ordered PbZr₀.₅Ti₀.₅O₃ in R3m, wavelength: 1064 | at 1064 nm, r²SCAN carried to HSE06's gap by Miller's rule | largest phase-matched effective d at 1064 nm: 2.43 pm/V | phase-matched d²/n³ at 1064 nm: 0.42 pm²/V² | powder's d at 1064 nm: 7.23 pm/V | largest d for like polarisations at 1064 nm: 12.80 pm/V
NaMoIO6 in P21212, wavelength: 1064 | at 1064 nm, r²SCAN carried to HSE06's gap by Miller's rule | largest phase-matched effective d at 1064 nm: 4.04 pm/V | phase-matched d²/n³ at 1064 nm: 2.16 pm²/V² | powder's d at 1064 nm: 3.43 pm/V | largest d for like polarisations at 1064 nm: 4.69 pm/V